DFT results

When ordered Hf₀.₅Ti₀.₅SiO₄ (No. 71) is calculated with HISS, the calculated Eg (direct) is 3.920 eV. We ran HSE06 on the InSb (001) surface (No. 136) (thickness t = 11.6 Å) and found that its calculated Eg (direct) is 0.769 eV. Measurements on bulk InSb (ZnS type, F-43m) find a band gap of 0.17 eV (298 K).